At the r2SCAN level, an atomically thin sheet of C₂AsPTe (remark: doubtful: it includes the strain energy of another functional's geometry) shows an enthalpy of mixing from the two-dimensional end members C₂As₂Te and C₂P₂Te of the same structure type of -9.308 meV atom⁻¹.